DFT (PBE) gives Cd₄Se₂STe (space group Pmm2, orthorhombic) (ε_[100] = -3%, uniaxial) a strain energy Es of 3.991 meV per atom and a uniaxial stress (+ tensile, − compressive) of -1.327 GPa.
SCAN gives Li2AgBi (space group Pm-3m) (remark: doubtful: it includes the strain energy of another functional's geometry) an E − E(Fm3̄m ordering) of 79.55 meV per atom.